trigonal HfMoS$_3$Te (P3m1, trigonal), at 2 GPa by PBEsol+DMFT -> highest long-lived on-site d-electron moment in the paramagnetic (PM) phase 0.064 μB, largest instantaneous d-shell moment m$_{inst}$ 1.746 μB, quasiparticle mass renormalization 1.020
rhombohedral IrPd (R$\bar{3}$m, rhombohedral) by PBEsol+DMFT -> highest long-lived on-site d-electron moment in the paramagnetic (PM) phase 0.047 μB, largest instantaneous d-shell moment m$_{inst}$ 0.776 μB, quasiparticle mass renormalization 1.035